formula & system & theory & remark & lowest segregation energy, referenced to an interstitial site in bulk Si (negative values favour segregation) [eV] \\
\hline
interstitial As at the Σ5 (001) twist grain boundary in diamond-cubic Si & charge state 0, one solute atom per 1.48 nm² & DFT (PBEsol) & not checked against measurements & -1.75 \\